Calculations on cubic Ni₂TiIn [Fm3̄m] (cell and coordinates from the r²SCAN meta-GGA) with r²SCAN + spin-orbit coupling + Boltzmann transport with a constant relaxation time (remark: the same calculation in r2SCAN missed its lab check on Hall coefficients for a constant mean free path; the lattice has imaginary phonons at 295 K in one or more functionals; the mean Hall coefficient's sign depends on the scattering that is assumed) yield an ordinary weak-field Hall coefficient at 295 K (negative if electron-like) of 0.412 ×10⁻¹⁰ m³/C.
With HSE06 + Boltzmann transport with a constant relaxation time, we obtain for half-Heusler MgPtSb [F4̄3m] (cell and coordinates from the r²SCAN meta-GGA) (remark: the same calculation in r2SCAN missed its lab check on Hall coefficients for a constant mean free path) an ordinary weak-field Hall coefficient at 295 K (negative if electron-like) of 1.78 ×10⁻¹⁰ m³/C.
With r²SCAN + Boltzmann transport with a constant relaxation time, we obtain for monoclinic Ba₃Cd₂As₄ [C2/m] (r2SCAN-relaxed structure, b < c < a) (remark: this method missed its lab check on Hall coefficients for a constant mean free path; without dispersion, so weakly bound layers or chains may lie too far apart; its Fermi surface is small, so slight doping could change this greatly; it has a gap, or nearly one, in some functional, so may be no metal; a component's sign depends on the scattering that is assumed; so anisotropic that a polycrystal's value can lie far from the mean) an ordinary weak-field Hall coefficient at 295 K (negative if electron-like) (averaged over directions) of 139 ×10⁻¹⁰ m³/C.
With PBEsol + Boltzmann transport with a constant mean free path, we obtain for Nd2CuO4-type La₂PdO₄ (cell and coordinates from the r²SCAN meta-GGA) (remark: the same calculation in r2SCAN missed its lab check; it has a gap, or nearly one, in some functional, so may be no metal; the mean Hall coefficient's sign depends on the scattering that is assumed; may not be converged; so anisotropic that a polycrystal's value can lie far from the mean; numerically unsure, as it hardly conducts in one direction) an ordinary weak-field Hall coefficient at 295 K (negative if electron-like) (field along a) of 25.9 ×10⁻¹⁰ m³/C, an ordinary weak-field Hall coefficient at 295 K (negative if electron-like) (field along c) of 2.89 ×10⁻¹⁰ m³/C and an ordinary weak-field Hall coefficient at 295 K (negative if electron-like) (averaged over directions) of 18.2 ×10⁻¹⁰ m³/C.